{"formula": "BaGa₂SnSe₆", "sg": "P1", "case": "non-spin-polarized", "xc": "DFT (r2SCAN)", "ρ [g/cm3]": 5.03, "cohesive energy per atom [eV per atom]": 3.61, "measured": "BaGa2SnSe6 (trigonal, R3): density = 5.253 g/cm³ (153 K, calculated from X-ray cell)"}
{"formula": "AlCr₃N₄", "sg": "Pm3̄m", "xc": "DFT (r2SCAN)", "ρ [g/cm3]": 5.64, "energy above the lowest-energy combination of other phases [meV per atom]": 69, "cohesive energy per atom [eV per atom]": 5.14}
{"formula": "CsCdSb(SO4)3", "sg": "P63", "xc": "DFT-PBEsol", "ρ [g/cm3]": 3.64}
{"formula": "MgHfGe₂Te₆", "sg": "R3", "xc": "r2SCAN+rVV10", "ρ [g/cm3]": 5.95, "energy above the lowest-energy combination of other phases [meV per atom]": 20, "cohesive energy per atom [eV per atom]": 3.68}
{"formula": "CoTeSeBr₂", "sg": "Pm", "xc": "r2SCAN+rVV10", "ρ [g/cm3]": 5.63, "energy above the lowest-energy combination of other phases [meV per atom]": 138, "cohesive energy per atom [eV per atom]": 2.89, "density of states at the Fermi level [per eV per atom]": 0.38}
{"formula": "LiTi₂Al₅", "sg": "P4/mmm", "xc": "DFT (r2SCAN)", "ρ [g/cm3]": 3.21, "density of states at the Fermi level [per eV per atom]": 0.306}
{"formula": "Tl2PdCl6", "sg": "Fm-3m", "xc": "r2SCAN+rVV10", "ρ [g/cm3]": 5.35, "energy above the lowest-energy combination of other phases [meV per atom]": -42, "cohesive energy per atom [eV per atom]": 2.87}
{"formula": "PdGeS3", "sg": "C2/m", "xc": "r2SCAN+rVV10", "ρ [g/cm3]": 4.27, "energy above the lowest-energy combination of other phases [meV per atom]": -1, "cohesive energy per atom [eV per atom]": 3.98, "measured": "PdGeS3 (monoclinic): density = 4.298 g/cm³ (X-ray density)"}
{"formula": "LuTiO3I", "sg": "C2/m", "xc": "optB86b-vdW", "ρ [g/cm3]": 5.93, "energy above the lowest-energy combination of other phases [meV per atom]": 19}
{"formula": "ScPd₅Al₂", "sg": "I4/mmm", "xc": "DFT (r2SCAN)", "ρ [g/cm3]": 8.77, "energy above the lowest-energy combination of other phases [meV per atom]": -47, "cohesive energy per atom [eV per atom]": 4.91, "density of states at the Fermi level [per eV per atom]": 0.23}
{"formula": "K₃BaMgSi", "sg": "Pmmn", "xc": "DFT (r2SCAN)", "ρ [g/cm3]": 1.54, "energy above the lowest-energy combination of other phases [meV per atom]": 54, "cohesive energy per atom [eV per atom]": 2.01, "density of states at the Fermi level [per eV per atom]": 0.53}
{"formula": "TlPbSeCl", "sg": "P4/mmm", "xc": "r2SCAN+rVV10", "ρ [g/cm3]": 7.23, "energy above the lowest-energy combination of other phases [meV per atom]": 119, "cohesive energy per atom [eV per atom]": 3.19}
{"formula": "CsInI₃", "sg": "Pm3̄m", "xc": "r2SCAN+rVV10", "ρ [g/cm3]": 4.74, "energy above the lowest-energy combination of other phases [meV per atom]": 25, "cohesive energy per atom [eV per atom]": 2.64, "density of states at the Fermi level [per eV per atom]": 0.22}
{"formula": "GaGeTe2", "sg": "R3m", "xc": "r2SCAN+rVV10", "ρ [g/cm3]": 5.67, "energy above the lowest-energy combination of other phases [meV per atom]": 50, "cohesive energy per atom [eV per atom]": 3.23}
{"formula": "CaAg₂Te₂", "sg": "P3̄m1", "xc": "r2SCAN+rVV10", "ρ [g/cm3]": 6.28, "energy above the lowest-energy combination of other phases [meV per atom]": 23, "cohesive energy per atom [eV per atom]": 3.51}
{"formula": "RbZn₂Sb₂", "sg": "I4/mmm", "xc": "r2SCAN+rVV10", "ρ [g/cm3]": 5.42, "energy above the lowest-energy combination of other phases [meV per atom]": -8, "cohesive energy per atom [eV per atom]": 2.29, "density of states at the Fermi level [per eV per atom]": 0.20}